Simulation summary

[DFT (r2SCAN)] non-crystalline In–Ga–Zn oxide with [In]:[Ga]:[Zn] = 5:1:6, O atom (bonded to 1 In and 3 Zn; 3.04 Å from the defect) at an O vacancy holding one H (charge +1; as H on metal; the missing O was bonded to 1 In, 1 Ga and 1 Zn; nearest metals Ga at 1.8 Å, Zn at 2.0 Å, In at 2.5 Å, Zn at 3.3 Å and In at 3.8 Å) (remark: not checked against measurements; a learned potential made the glass; without the cell's charged background, about 0.2 eV higher per unit of positive charge; with the core hole its sign may differ): initial-state O 1s core-level shift (CLS) from the mean O binding energy in the defect-free film = 0.19 eV, ΔEB(O 1s, initial state) with respect to the same site in the defect-free cell = 0.11 eV
[DFT (r2SCAN)] amorphous indium-zinc oxide (1:3 In:Zn), O atom (bonded to 4 Zn; 2.87 Å from the defect) at interstitial H (charge +1; as a hydroxyl; nearest metals Zn at 2.3 Å, Zn at 2.4 Å, Zn at 2.5 Å, Zn at 2.6 Å and Zn at 2.7 Å) (remark: not checked against measurements; a learned potential made the glass; without the cell's charged background, about 0.2 eV higher per unit of positive charge; with the core hole its sign may differ): initial-state O 1s core-level shift (CLS) from the mean O binding energy in the defect-free film = 0.09 eV, ΔEB(O 1s, initial state) with respect to the same site in the defect-free cell = 0.09 eV
[DFT (r2SCAN)] amorphous InGaZnO₄ cooled from the melt at 3 K/ps, O atom (bonded to 1 Ga and 3 Zn; 3.88 Å from the defect) at interstitial H (charge +1; as a hydroxyl; nearest metals Ga at 2.4 Å, In at 2.6 Å, Zn at 2.7 Å, Zn at 2.7 Å and Ga at 2.9 Å) (remark: not checked against measurements; a learned potential made the glass; without the cell's charged background, about 0.2 eV higher per unit of positive charge; with the core hole its sign may differ): initial-state O 1s core-level shift (CLS) from the mean O binding energy in the defect-free film = -0.01 eV, ΔEB(O 1s, initial state) with respect to the same site in the defect-free cell = -0.02 eV
[DFT (r2SCAN)] non-crystalline In–Ga–Zn oxide with [In]:[Ga]:[Zn] = 2:3:1, O atom (bonded to 1 In and 2 Ga; to 2 In and 2 Ga without the defect; 2.32 Å from the defect) at an O vacancy holding one H (charge -1; as H on metal; the missing O was bonded to 2 In and 1 Ga; nearest metals Ga at 1.8 Å, In at 2.2 Å, In at 2.2 Å, Ga at 3.4 Å and In at 3.5 Å) (remark: not checked against measurements; a learned potential made the glass; it may ionize in a larger cell; metals trap two of the electrons, and in HSE06 such forms are almost never as stable as charge +1; includes a lasting rearrangement of the glass; without the cell's charged background, about 0.2 eV higher per unit of positive charge; with the core hole its sign may differ): initial-state O 1s core-level shift (CLS) from the mean O binding energy in the defect-free film = -0.54 eV, ΔEB(O 1s, initial state) with respect to the same site in the defect-free cell = -0.29 eV
[DFT (r2SCAN)] non-crystalline In–Ga–Zn oxide with [In]:[Ga]:[Zn] = 4:2:3, O atom (bonded to 2 In, 1 Ga and 1 Zn; 2.92 Å from the defect) at an O vacancy holding one H (charge +1; as H on metal; the missing O was bonded to 1 In, 1 Ga and 1 Zn; nearest metals Ga at 1.9 Å, Zn at 2.3 Å, In at 2.6 Å, Zn at 3.0 Å and In at 3.5 Å) (remark: not checked against measurements; a learned potential made the glass; without the cell's charged background, about 0.2 eV higher per unit of positive charge; with the core hole its sign may differ): initial-state O 1s core-level shift (CLS) from the mean O binding energy in the defect-free film = 0.13 eV, ΔEB(O 1s, initial state) with respect to the same site in the defect-free cell = -0.06 eV
[DFT (r2SCAN)] In₂O₃ in the amorphous phase, O atom (bonded to 4 In; 2.92 Å from the defect) at an O vacancy (charge +2; the missing O was bonded to 4 In; nearest metals In at 2.0 Å, In at 2.4 Å, In at 2.5 Å, In at 2.7 Å and In at 3.2 Å) (remark: not checked against measurements; a learned potential made the glass; includes a lasting rearrangement of the glass; without the cell's charged background, about 0.2 eV higher per unit of positive charge; with the core hole its sign may differ): initial-state O 1s core-level shift (CLS) from the mean O binding energy in the defect-free film = 0.05 eV, ΔEB(O 1s, initial state) with respect to the same site in the defect-free cell = -0.23 eV
[DFT (r2SCAN)] non-crystalline In–Ga–Zn oxide with [In]:[Ga]:[Zn] = 3:1:2, O atom (bonded to 3 In and 1 Zn; 3.56 Å from the defect) at an O vacancy (charge +2; the missing O was bonded to 3 In and 1 Zn; nearest metals Zn at 1.9 Å, In at 1.9 Å, In at 2.6 Å, In at 2.9 Å and In at 3.0 Å) (remark: not checked against measurements; a learned potential made the glass; without the cell's charged background, about 0.2 eV higher per unit of positive charge; with the core hole its sign may differ): initial-state O 1s core-level shift (CLS) from the mean O binding energy in the defect-free film = -0.32 eV, ΔEB(O 1s, initial state) with respect to the same site in the defect-free cell = -0.05 eV
[DFT (r2SCAN)] non-crystalline In–Ga–Zn oxide with [In]:[Ga]:[Zn] = 1:1:4, O atom (bonded to 1 In, 1 Ga and 2 Zn; 3.19 Å from the defect) at interstitial H (charge -1; as H on metal; nearest metals Zn at 1.7 Å, Zn at 1.7 Å, In at 2.8 Å, Ga at 3.0 Å and Zn at 3.4 Å) (remark: not checked against measurements; a learned potential made the glass; usually not the lowest form at this charge; without the cell's charged background, about 0.2 eV higher per unit of positive charge; with the core hole its sign may differ): initial-state O 1s core-level shift (CLS) from the mean O binding energy in the defect-free film = 0.71 eV, ΔEB(O 1s, initial state) with respect to the same site in the defect-free cell = -0.03 eV
[DFT (r2SCAN)] non-crystalline In–Ga–Zn oxide with [In]:[Ga]:[Zn] = 3:2:1, O atom (bonded to 1 In, 2 Ga and 1 Zn; 3.50 Å from the defect) at interstitial H (charge -1; as a hydroxyl; nearest metals Ga at 2.4 Å, In at 2.8 Å, In at 2.9 Å, In at 3.1 Å and Ga at 3.1 Å) (remark: not checked against measurements; a learned potential made the glass; metals trap two of the electrons, and in HSE06 such forms are almost never as stable as charge +1; includes a lasting rearrangement of the glass; without the cell's charged background, about 0.2 eV higher per unit of positive charge; with the core hole its sign may differ): initial-state O 1s core-level shift (CLS) from the mean O binding energy in the defect-free film = 0.58 eV, ΔEB(O 1s, initial state) with respect to the same site in the defect-free cell = -0.03 eV
[DFT (r2SCAN)] amorphous gallium-zinc oxide (2:1 Ga:Zn), O atom (bonded to 1 Ga and 3 Zn; 2.60 Å from the defect) at interstitial H (charge -1; as H on metal; nearest metals Zn at 1.7 Å, Zn at 1.8 Å, Zn at 1.9 Å, Ga at 3.1 Å and Ga at 3.5 Å) (remark: not checked against measurements; a learned potential made the glass; usually not the lowest form at this charge; includes a lasting rearrangement of the glass; without the cell's charged background, about 0.2 eV higher per unit of positive charge; with the core hole its sign may differ): initial-state O 1s core-level shift (CLS) from the mean O binding energy in the defect-free film = -0.12 eV, ΔEB(O 1s, initial state) with respect to the same site in the defect-free cell = 0.17 eV
[DFT (r2SCAN)] non-crystalline In–Ga–Zn oxide with [In]:[Ga]:[Zn] = 3:1:1, O atom (bonded to 1 In, 1 Ga and 1 Zn; 3.72 Å from the defect) at an O vacancy holding one H (charge -1; as H on metal; the missing O was bonded to 2 In and 1 Zn; nearest metals In at 1.6 Å, In at 2.1 Å, In at 2.2 Å, Zn at 2.6 Å and Zn at 3.1 Å) (remark: not checked against measurements; a learned potential made the glass; it may ionize in a larger cell; metals trap two of the electrons, and in HSE06 such forms are almost never as stable as charge +1; without the cell's charged background, about 0.2 eV higher per unit of positive charge; with the core hole its sign may differ): initial-state O 1s core-level shift (CLS) from the mean O binding energy in the defect-free film = -0.49 eV, ΔEB(O 1s, initial state) with respect to the same site in the defect-free cell = 0.01 eV
[DFT (r2SCAN)] non-crystalline In–Ga–Zn oxide with [In]:[Ga]:[Zn] = 1:3:2, O atom (bonded to 2 Ga and 1 Zn; to 3 Ga and 1 Zn without the defect; 3.15 Å from the defect) at an O vacancy (charge 0; the missing O was bonded to 2 In, 1 Ga and 1 Zn; nearest metals In at 1.8 Å, In at 1.9 Å, Ga at 2.2 Å, Zn at 2.5 Å and Ga at 3.6 Å) (remark: not checked against measurements; a learned potential made the glass; with the core hole its sign may differ): initial-state O 1s core-level shift (CLS) from the mean O binding energy in the defect-free film = 0.08 eV, ΔEB(O 1s, initial state) with respect to the same site in the defect-free cell = -0.04 eV
[DFT (r2SCAN)] non-crystalline In–Ga–Zn oxide with [In]:[Ga]:[Zn] = 10:1:1, O atom (bonded to 3 In; 2.86 Å from the defect) at an O vacancy holding one H (charge +1; as H on metal; the missing O was bonded to 3 In; nearest metals In at 2.1 Å, In at 2.2 Å, In at 2.3 Å, In at 3.5 Å and In at 3.8 Å) (remark: not checked against measurements; a learned potential made the glass; without the cell's charged background, about 0.2 eV higher per unit of positive charge; with the core hole its sign may differ): initial-state O 1s core-level shift (CLS) from the mean O binding energy in the defect-free film = -0.46 eV, ΔEB(O 1s, initial state) with respect to the same site in the defect-free cell = 0.39 eV
[DFT (r2SCAN)] amorphous In-Ga-Zn oxide (In:Ga:Zn = 1:3:6), O atom (bonded to 4 Zn; 2.72 Å from the defect) at interstitial H (charge -1; as H on metal; nearest metals Zn at 1.6 Å, Zn at 1.7 Å, Zn at 2.7 Å, Zn at 3.0 Å and Zn at 3.0 Å) (remark: not checked against measurements; a learned potential made the glass; usually not the lowest form at this charge; without the cell's charged background, about 0.2 eV higher per unit of positive charge; with the core hole its sign may differ): initial-state O 1s core-level shift (CLS) from the mean O binding energy in the defect-free film = -0.20 eV, ΔEB(O 1s, initial state) with respect to the same site in the defect-free cell = -0.30 eV
[DFT (r2SCAN)] amorphous In-Ga-Zn oxide (In:Ga:Zn = 5:1:3), O atom (bonded to 1 In, 2 Ga and 1 Zn; 3.63 Å from the defect) at interstitial H (charge -1; as a hydroxyl; nearest metals Zn at 2.4 Å, Zn at 2.4 Å, In at 2.7 Å, In at 2.7 Å and Ga at 2.7 Å) (remark: not checked against measurements; a learned potential made the glass; it may ionize in a larger cell; metals trap two of the electrons, and in HSE06 such forms are almost never as stable as charge +1; without the cell's charged background, about 0.2 eV higher per unit of positive charge; with the core hole its sign may differ): initial-state O 1s core-level shift (CLS) from the mean O binding energy in the defect-free film = 0.80 eV, ΔEB(O 1s, initial state) with respect to the same site in the defect-free cell = 0.03 eV
[DFT (r2SCAN)] amorphous In-Ga-Zn oxide (In:Ga:Zn = 4:1:1), O atom (neighbours Ga at 1.82 Å (which has 4 O), Zn at 2.07 Å (5 O), In at 2.10 Å (6 O); 2.65 Å from the defect) at interstitial H (charge -1; as H on metal; nearest metals In at 1.7 Å, In at 2.1 Å, In at 3.1 Å, Ga at 3.2 Å and Ga at 3.4 Å) (remark: not checked against measurements; a learned potential made the glass; usually not the lowest form at this charge; without the cell's charged background, about 0.2 eV higher per unit of positive charge; with the core hole its sign may differ): initial-state O 1s core-level shift (CLS) from the mean O binding energy in the defect-free film = -0.28 eV, ΔEB(O 1s, initial state) with respect to the same site in the defect-free cell = -0.46 eV